Computed values

According to r2SCAN, N on O's site with added H near the interface of amorphous HfO2 on amorphous InGaZn4O7 (0.5 Å into the amorphous InGaZn4O7 from interface 1) (remark: one site in one model; the defect moves or rebonds away from this site; its depth differs with its charge; the passivant doesn't stay bonded at the defect; includes a wider rearrangement of the stack; not checked against measurements) has an E<sub>b</sub>(H) at E<sub>F</sub> = E<sub>V</sub> of a-InGaZn<sub>4</sub>O<sub>7</sub> (vs. free H atom, E<sub>b</sub> > 0 means bound) of 3.75 eV.
At the r2SCAN level, defect complex of C_O and H near the interface of amorphous HfO<sub>2</sub> on amorphous InGaZnO<sub>4</sub> (3.1 angstroms inside the InGaZnO<sub>4</sub> (amorphous) from interface 1) (remark: one site in one model; includes a wider rearrangement of the stack; its depth differs with its charge; the passivant doesn't stay bonded at the defect; not checked against measurements) shows a binding energy with respect to atomic H (positive = exothermic binding), q = +4 → +4 of 2.53 eV and a binding energy with respect to atomic H (positive = exothermic binding), q = +3 → +3 of 2.95 eV.
At the r2SCAN level, an O vacancy with added H near the interface of amorphous ZrO2 on amorphous Al2O3 (1.9 Å into the amorphous Al2O3 from interface 1) (remark: one site in one model; a lower structure may be missing; the passivant doesn't stay bonded at the defect; not checked against measurements) shows a binding energy with respect to atomic H (positive = exothermic binding), q = +2 → +2 of 0.18 eV.
At the HISS level, defect complex of W_Zn and H near the interface of amorphous Al<sub>2</sub>O<sub>3</sub> on amorphous InGaZn<sub>4</sub>O<sub>7</sub> (0.0 angstroms inside the Al<sub>2</sub>O<sub>3</sub> (amorphous) from interface 1) (remark: one site in one model; includes a wider rearrangement of the stack; not checked against measurements) shows a binding energy with respect to atomic H (positive = exothermic binding), q = +2 → +2 of 2.07 eV and a binding energy E<sub>b</sub> referenced to an isolated H atom, positive for a bound state, for the Fermi level at the conduction band minimum of amorphous InGaZn<sub>4</sub>O<sub>7</sub> of 2.07 eV.
According to HSE06, C on N's site with added H near the interface of Al2O3 on GaN(0001) (depth 6.1 Å in the GaN, N-polar (000-1) face against Al<sub>2</sub>O<sub>3</sub>, interface 2) (remark: one site in one model; the passivant doesn't stay bonded at the defect; not checked against measurements) has a binding energy with respect to atomic H (positive = exothermic binding), q = +1 → +1 of 2.90 eV.
At the r2SCAN level, defect complex of Cu_In and H near the interface of amorphous HfO<sub>2</sub> on amorphous In<sub>2</sub>O<sub>3</sub> (3.2 angstroms inside the In<sub>2</sub>O<sub>3</sub> (amorphous) from interface 1) (remark: one site in one model; includes a wider rearrangement of the stack; not checked against measurements) shows a binding energy with respect to atomic H (positive = exothermic binding), q = +4 → +4 of 5.41 eV and an E<sub>b</sub>(H) at E<sub>F</sub> = E<sub>V</sub> of a-In<sub>2</sub>O<sub>3</sub> (vs. free H atom, E<sub>b</sub> > 0 means bound) of 4.98 eV.
At the HSE06 level, C on Ga's site with added H near the interface of Si3N4 on the polar faces of GaN (depth 5.7 Å in the GaN, Ga-polar (0001) face against Si<sub>3</sub>N<sub>4</sub>, interface 1) (remark: one site in one model; the passivant doesn't stay bonded at the defect; not checked against measurements) shows a binding energy with respect to atomic H (positive = exothermic binding), q = +1 → +1 of 2.39 eV, a binding energy relative to an isolated H atom (positive if bound) with the Fermi level at the valence band maximum of GaN of 4.81 eV and a hydrogen binding energy referenced to the isolated atom (Fermi energy at the center of the GaN bandgap, positive if favorable) of 3.20 eV.
According to HISS, an N vacancy plus H close to the interface between SiO<sub>2</sub> and a polar face of GaN (depth 1.3 Å in the GaN, Ga-polar (0001) face against SiO<sub>2</sub>, interface 1) (remark: one site in one model; the defect moves or rebonds away from this site; includes a wider rearrangement of the stack; an unsure charge correction; its depth differs with its charge; not checked against measurements) has a binding energy with respect to atomic H (positive = exothermic binding), q = +2 → +2 of 2.89 eV and a hydrogen binding energy referenced to the isolated atom (Fermi energy at the center of the GaN bandgap, positive if favorable) of 2.20 eV.
According to HISS, As on Si's site with added H near the interface of HfO2/SiO2 on Si0.75Ge0.25(001) strained to Si (3.1 Å into the Si0.75Ge0.25 from interface 1, the upper (001) face of Si0.75Ge0.25 against SiO2) (remark: one site in one model; not checked against measurements) has a binding energy with respect to atomic H (positive = exothermic binding), q = +1 → +1 of 0.77 eV.
At the HSE06 level, In on Si's site with added H near the interface of pseudomorphic Si0.75Ge0.25 on Si(001) (at a depth of 3.4 Å in the Si from interface 1) (remark: one site in one model; the passivant doesn't stay bonded at the defect; not checked against measurements) shows a binding energy with respect to atomic H (positive = exothermic binding), q = -1 → -1 of 0.35 eV.
At the r2SCAN+rVV10 level, an O dangling bond (backed by one Al) with added H near the interface of amorphous Al2O3 on monolayer MoS2 (0.3 angstroms inside the Al<sub>2</sub>O<sub>3</sub> (amorphous) from interface 2) (remark: one site in one model; includes a wider rearrangement of the stack; a lower structure may be missing; not checked against measurements) shows an E<sub>bind</sub> (free H atom reference, >0 = bound), E<sub>F</sub> at midgap of single-layer MoS<sub>2</sub> of 4.34 eV.
At the r2SCAN level, P on Si's site with added H near the interface of nitrided SiO2 on the polar faces of 4H-SiC (3.3 Å into the 4H-SiC from interface 1 (4H-SiC Si face (0001), SiO<sub>2</sub> nitrided)) (remark: one site in one model; the passivant doesn't stay bonded at the defect; not checked against measurements) shows a binding energy with respect to atomic H (positive = exothermic binding), q = 0 → 0 of 2.33 eV, an energy cost of removing the bound H as a free atom with E<sub>F</sub> at mid-gap of 4H-SiC of 1.03 eV and a binding energy relative to an isolated H atom with the Fermi level at the conduction band minimum of 4H-SiC (positive = bound) of 2.27 eV.
At the r2SCAN level, defect complex of C_O and H near the interface of amorphous SiO<sub>2</sub> on amorphous InGaZnO<sub>4</sub> (2.5 angstroms inside the InGaZnO<sub>4</sub> (amorphous) from interface 2) (remark: one site in one model; includes a wider rearrangement of the stack; its depth differs with its charge; not checked against measurements) shows a binding energy with respect to atomic H (positive = exothermic binding), q = +1 → +1 of 3.90 eV, a binding energy with respect to atomic H (positive = exothermic binding), q = 0 → 0 of 3.27 eV and a binding energy with respect to atomic H (positive = exothermic binding), q = -1 → -1 of 4.20 eV.
At the r2SCAN level, the oxygen-vacancy–hydrogen complex near the interface of o-Hf<sub>0.5</sub>Zr<sub>0.5</sub>O<sub>2</sub>(100) grown on a-SiO<sub>2</sub> (in o-Hf<sub>0.5</sub>Zr<sub>0.5</sub>O<sub>2</sub>, 3.0 Å away from interface 1) (remark: one site in one model; a nearby site is lower; a lower state of another sort isn't counted; the passivant doesn't stay bonded at the defect; not checked against measurements) shows a binding energy with respect to atomic H (positive = exothermic binding), q = +2 → +2 of 0.98 eV.
At the r2SCAN level, Sn on Ga's site with added H near the interface of amorphous SiO2 on β-Ga2O3(-201) (2.6 Å from interface 1 on the β-Ga<sub>2</sub>O<sub>3</sub> side) (remark: one site in one model; includes a wider rearrangement of the stack; not checked against measurements) shows a binding energy (positive if bound) relative to a free H atom (Fermi level at the CBM of β-Ga2O3) of 1.74 eV.
At the HSE06 level, P replacing one Si atom near the interface of the HfO<sub>2</sub>/Si(001) stack after H addition (0.4 Å inside the Si from interface 1, where its top (001) surface meets HfO<sub>2</sub>) (remark: one site in one model; not checked against measurements) shows a binding energy with respect to atomic H (positive = exothermic binding), q = 0 → 0 of 3.03 eV.